We ran DD-RSH-CAM on interstitial H in α-Si3N4 [P31c] (remark: a lower state may be missing; this method missed its lab check) and found that its highest stable charge state is 1 e and its lower limit of the stable charge states is -1 e.

We ran DFT-r2SCAN on H_i defect in amorphous In-Ga oxide, cation ratio In:Ga = 3:1 (charge -1, as a hydroxyl whose O is bonded to In at 2.14 Å, In at 2.21 Å, In at 2.54 Å, with the next O 1.61 Å from H) (remark: a learned potential made the glass; this method's wavenumbers just missed their lab check) and found that its harmonic O–H stretch wavenumber is 2953 cm^-1, its d(O–H) is 1.002 Å and its QB(H) is 0.60 e.